We ran PBE+D2 on the (10-10) surface plane of trigonal CrMoC2 in P-3m1 (9.7 Å thick film) (remark: doubtful) and found that its density of states within about 0.2 eV of the Fermi energy is 0.533 states/eV per atom. We ran LDA on a (111) film of LiZn (about 11 Å thick) and found that its density of states within about 0.2 eV of the Fermi energy is 0.373 states/eV per atom. When TiRuNiAl in P4mm is calculated with PBEsol, the density of states within about 0.2 eV of the Fermi energy is 0.370 states/eV per atom and the average Fermi velocity is 3.709 10⁵ m/s. When the (11-20) surface plane of hexagonal TaHfN2 in P-6m2 (7.5 Å thick film) is calculated with LDA, the density of states within about 0.2 eV of the Fermi energy is 0.552 states/eV per atom. We ran PBEsol on orthorhombic nickel monosilicide in Pmmn and found that its density of states within about 0.2 eV of the Fermi energy is 0.273 states/eV per atom and its average Fermi velocity is 5.899 10⁵ m/s. When the (11-20) surface of Ge4Si3C in R3m (5.6 Å film) is calculated with LDA (remark: doubtful), the density of states within about 0.2 eV of the Fermi energy is 0.301 states/eV per atom. We ran r²SCAN on the (110) surface plane of tetragonal chromium disilicide in I4/mmm (10.9 Å thick film) (remark: doubtful) and found that its density of states within about 0.2 eV of the Fermi energy is 0.531 states/eV per atom. We ran PBE on the (100) surface plane of rutile vanadium dioxide (9.1 Å thick film) and found that its density of states within about 0.2 eV of the Fermi energy is 0.383 states/eV per atom, its spin polarisation of the electronic states near the Fermi level is 98.62 % and its largest on-site spin moment is 1.334 Bohr magnetons. When the (110) surface of MoGeSi in I4mm (9.3 Å film) is calculated with optB88-vdW, the density of states within about 0.2 eV of the Fermi energy is 0.561 states/eV per atom. When a (001) film of Ta2NbSi6 (about 13 Å thick ({0001} on the underlying hexagonal axes), with Mo for the outermost Ta) is calculated with PBEsol, the density of states within about 0.2 eV of the Fermi energy is 0.480 states/eV per atom. We ran PBE on the (110) surface of PdNiAu2 in P4/mmm (6.2 Å film) and found that its density of states within about 0.2 eV of the Fermi energy is 1.282 states/eV per atom, its spin polarisation of the electronic states near the Fermi level is -69.51 % and its largest on-site spin moment is 0.683 Bohr magnetons. When a (100) film of MgPb (about 11 Å thick (on the ordered crystal's own axes), with Li for the outermost Mg) is calculated with LDA, the density of states within about 0.2 eV of the Fermi energy is 0.534 states/eV per atom. We ran PBEsol on the (100) surface plane of tetragonal TlCr2 in I4/mmm (6.1 Å thick film) (remark: doubtful) and found that its density of states within about 0.2 eV of the Fermi energy is 0.808 states/eV per atom. When the (110) surface plane of cubic CdLi3 in Fm-3m (7.0 Å thick film) is calculated with PBE+D3, the density of states within about 0.2 eV of the Fermi energy is 0.560 states/eV per atom. When a (010) slab of NiCoFe (slab thickness of about 9 Å, indexed in the ordered cell, Fe atoms nearest the surface replaced with Ru) is calculated with PBE, the density of states within about 0.2 eV of the Fermi energy is 1.350 states/eV per atom, the spin polarisation of the electronic states near the Fermi level is -38.97 % and the largest on-site spin moment is 2.617 Bohr magnetons. We ran PBE+D3(BJ) on the (11-20) surface plane of hexagonal Bi3AuGa2 in P6/mmm (10.9 Å thick film) (remark: doubtful) and found that its density of states within about 0.2 eV of the Fermi energy is 0.383 states/eV per atom. When the (11-20) surface plane of rhombohedral Si2CGe in R3m (5.3 Å thick film) is calculated with PBE, the density of states within about 0.2 eV of the Fermi energy is 0.481 states/eV per atom. We ran PBE on the (100) surface plane of tetragonal tungsten disilicide (4.8 Å thick film) and found that its density of states within about 0.2 eV of the Fermi energy is 0.858 states/eV per atom. When trigonal In3NiPd in P3m1 is calculated with PBE, the density of states within about 0.2 eV of the Fermi energy is 0.304 states/eV per atom. We ran r²SCAN on L12-ordered PtFe3 and found that its density of states within about 0.2 eV of the Fermi energy is 0.955 states/eV per atom, its average Fermi velocity is 3.282 10⁵ m/s, its spin polarisation of the electronic states near the Fermi level is -72.98 % and its largest on-site spin moment is 2.963 Bohr magnetons. Experimentally, it has an ordered moment of 2.7 μB (ordered fcc, for Fe). When a (10-10) slab of CoRe3 (t ≈ 9 Å, outermost Re atoms replaced with Mo) is calculated with WC, the density of states within about 0.2 eV of the Fermi energy is 1.162 states/eV per atom. We ran r²SCAN on a (0001) slab of Co3Ta (t ≈ 10 Å, outermost Co atoms replaced with Al) and found that its density of states within about 0.2 eV of the Fermi energy is 0.357 states/eV per atom, its spin polarisation of the electronic states near the Fermi level is -62.38 % and its largest on-site spin moment is 0.767 Bohr magnetons. We ran PBE on RuNiSi4 in P4/mmm and found that its density of states within about 0.2 eV of the Fermi energy is 0.362 states/eV per atom, its polycrystalline shear modulus in the Voigt-Reuss-Hill approximation is 43.14 GPa, its Hill Young's modulus EH is 118.5 GPa, its elastic constant C11 is 205.6 GPa, its elastic constant C12 is 111.1 GPa and its elastic constant C13 is 144.1 GPa. We ran LDA on the (010) surface plane of monoclinic TiGeSi in C2/c (8.4 Å thick film) and found that its density of states within about 0.2 eV of the Fermi energy is 0.577 states/eV per atom.